## CaF2 (space group Fm-3m), vacancy of Ca, net spin 0 μB at charge 0 and 1 μB at charge -1
DD-r²SCAN results
configuration-coordinate difference ΔQ between the q = 0 and q = -1 equilibrium geometries: 7.45 amu^½ Å
maximum displacement of any atom between the q = 0 and q = -1 geometries: 1.34 Å

## clean GaN(11-20) slab, reaction B(C2H5)3(g) → B(C2H5)2* + C2H5* (dissociative adsorption; B(C2H5)2 goes to the N atom and C2H5 to the Ga atom) at two bonded surface atoms (bare Ga and bare N), 1.14 nm² cell
r²SCAN+rVV10 results
saddle-point distance R(B···N) of the bond formed in the reaction: 1.56 Å
saddle-point distance R(C···Ga) of the bond formed in the reaction: 2.14 Å
TS bond length of the scissile B-C bond: 2.07 Å
transition-state ν_imag (lower bound): 323 cm-1

## c-indium oxide, Si on the O site, charge +4, Si relaxed off the site, like an interstitial beside a vacancy
DFT-HSE06 results
distance r(Si–O) to the nearest O (counting atoms neighbouring Si or its initial position): 1.61 Å
longitudinal spring constant between silicon and its nearest oxygen atom among the neighbors of its relaxed and initial positions: 27.8 eV/Å²
d(Si–O) for the 2nd closest O neighboring Si or its starting site: 1.63 Å
Si–O bond-stretching force constant k (2nd closest O among the neighbours of Si and of its original site): 25.6 eV/Å²
Si–O distance for the 3rd nearest O atom among the neighbors of Si and of its initial site: 1.63 Å
radial force constant for the 3rd shortest Si–O contact (counting O atoms neighbouring Si or its unrelaxed site): 24.3 eV/Å²

## fluorinated wurtzite ZnO(10-10), with 11.9 F per nm², Cl atom (bonded to Hf, and to Zn of the surface) of intact adsorbed HfCl4, coverage 0.75 per nm²
r²SCAN ΔSCF on r²SCAN+rVV10 geometries results
remark: not checked against measurements; the surface is metastable, as it has a lower form; at best metastable, as a reacted form is lower; a bond of the surface opens
Cl 2p3/2 binding energy shift relative to Cl bonded to Hf in gas-phase HfCl4: -0.29 eV
initial-state component of the Cl 2p3/2 binding energy shift with respect to Cl bound to Hf in gaseous HfCl4: 0.97 eV
screening contribution to the Cl 2p3/2 binding energy shift with respect to Cl bound to Hf in gaseous HfCl4: -1.26 eV

## polar orthorhombic (Pca21) ZrO2 with Sn on 6.25% of the cation sites, (111) film at -2% biaxial strain, one quasi-random Zr30Sn2O64 cell, uniform polarization reversal with the polar and spacer layers swapping roles
HSE06 on r²SCAN+rVV10 geometries results
theoretical bandgap energy (at the transition state): 5.44 eV

## amorphous InZnO_x (In/Zn = 5/1), Zn atom (with a share of the trapped electrons; neighbours O at 1.94, 1.97 and 2.01 Å; nearest metal In at 2.88 Å; 4.53 Å from the defect) at interstitial H (charge -1; as a hydroxyl; nearest metals Zn at 2.5 Å, In at 2.7 Å, In at 2.9 Å, In at 2.9 Å and In at 3.1 Å)
DFT-r2SCAN results
remark: a learned potential made the glass; it may ionize in a larger cell; metals trap two of the electrons, and in HSE06 such forms are almost never as stable as charge +1; includes a lasting rearrangement of the glass
increase in s-electron count within the atomic sphere relative to the same atom without the defect: 0.05

## a shorted capacitor of polar (Pca21) Hf0.5Zr0.5O2 (001) between Mo(110) electrodes, 8 cation planes thick, ordered alloy, bcc Mo strained to fit the film, abrupt single-domain model, polarization counted from cubic fluorite, polarized from bottom to top, with one added O atom in the bottom electrode, one per 79 Å², neutral cell
r²SCAN+rVV10 results
remark: not checked against measurements
formation energy of the inserted oxygen atom relative to O2 at 0 K, uncorrected: -1.95 eV
Bader electron transfer from the defect to the bottom electrode atoms: -1.27
defect-induced change in total Bader electron population of the top electrode's host atoms: 0.00
Bader charge of the added O: -1.14 e
depth of the added O past the electrode's first metal plane: 0.87 Å

## HZO (space group P-1), Ce on the Zr site, an ordered alloy, with the pure elements as reservoirs
DFT-HSE06 results
remark: a hybrid suits this metal reservoir poorly; not checked against measurements
formation energy with the Fermi level at midgap: 0.42 eV
preferred defect charge q with the electron chemical potential at mid-gap: 0.00 e
defect formation energy of the 0 charge state for E_F at the valence band edge: 0.42 eV
defect formation energy of the -1 charge state for E_F at the valence band edge: 4.00 eV

## Ni(iPr-amd)2 adsorbed on Ni/Si-terminated NiSi(111) precovered with 7.8 Ni per nm², 1.54 nm² cell, iPr-amd: N,N'-diisopropylacetamidinate
rev-vdW-DF2 results
remark: this method missed its lab check on clean surfaces; the surface itself rearranges; close to its periodic image, so may depend on the cell's size; it binds differently on the clean surface
ΔE_ads relative to the clean surface (positive = weaker adsorption): -0.72 eV

## β-gallium oxide (space group C2/m), Zn in an interstitial position, charge +2, no free-carrier scattering, 1e20 defects/cm³
HSE06 (partly with r²SCAN force constants) + T-matrix and Boltzmann transport results
remark: the same calculation in r2SCAN missed its lab check on dopants that give free carriers; the defect's scattering is probably a little low
mean phonon-defect scattering rate τ⁻¹ at 1.5 THz from the force-constant perturbation V_K alone: 8.9 ns⁻¹
mean phonon-defect scattering rate τ⁻¹ at 2 THz from the force-constant perturbation V_K alone: 54 ns⁻¹
mean phonon-defect scattering rate τ⁻¹ at 3 THz from the force-constant perturbation V_K alone: 180 ns⁻¹
mean phonon-defect scattering rate τ⁻¹ at 4 THz from the force-constant perturbation V_K alone: 140 ns⁻¹
mean phonon-defect scattering rate τ⁻¹ at 6 THz from the force-constant perturbation V_K alone: 150 ns⁻¹

## Zr at the Σ7 (321)[-111] symmetric tilt grain boundary in fcc Cu, one solute atom per 0.96 nm²
DFT-r2SCAN results
remark: this method missed its lab check
min E_seg vs. substitutional solute in bulk Cu (E_seg < 0: segregation favored): -1.26 eV

## hexagonal boron nitride, B–N complex (B(N)–N(B)), at the measured lattice, charge -1, spin 1/2, about C1 symmetry, nucleus: B with 3 N at 1.41 to 1.43 Å, 2.37 Å from the atom with the most spin
r²SCAN on HSE06 geometries results
remark: this charge is never the stable one
¹¹B quadrupolar coupling constant C_Q: 3.75 MHz
Voronoi atomic spin population ρ: 0.033 electrons

## GaAs(110) fully covered with Ga–OH and As–H groups (one adsorbate per top-layer Ga or As), gain peak (mostly the O-H stretch of hydrogen-bonded OH bonded to Ga) in the infrared difference spectrum (after less before, reacting groups only, field normal to the surface, 20 cm-1 line width) of the step O-H* + MoO2Cl2 → O-MoO2Cl* + HCl, 1.4 nm² cell
r²SCAN+rVV10 results
remark: the product may have lower forms
harm. freq.: 3635 cm-1

## reaction Mo(PhEt)2* + O* → Mo(PhEt)* + cyclo[C(CH2CH3)CHCH(O)CHCHCH]* on Mo(111), PhEt: ethylbenzene
r²SCAN+rVV10//rev-vdW-DF2 results
remark: the same calculation in rev-vdW-DF2 missed its lab check; an adsorbate's ring lies on the surface, and has nearly left its metal; the barrier may be far too high, as the path may not begin at the reactant's lowest pose; only an estimate, as no saddle converged
activation energy E_a (reference: reactants adsorbed separately): 0.49 eV

## gas-phase reaction LaCp2(NHMe) → LaCp2 + NHMe
a collision-limit estimate on CCSD(T)//PBE0-D3(BJ) results
remark: not checked against measurements; a large T1 diagnostic
upper bound on log10(k∞/s⁻¹) at 200 °C: -21.5
upper bound on log10(k∞/s⁻¹) at 300 °C: -14.4
upper bound on log10(k∞/s⁻¹) at 400 °C: -9.4

## added bromine atom in amorphous Ti35Si22N43, mean over cells, without zero-point energy
PBEsol on rescaled r²SCAN geometries results
remark: not checked against measurements; a site's energy may be too low, if the glass itself settled; a most stable site has a host atom moved to another place, and a lower one may have been missed; the glass itself settled at a site, which makes this unsure; a learned potential made the glass
energy of solution per solute atom at the most favorable site with respect to gas-phase Br2: -1.29 eV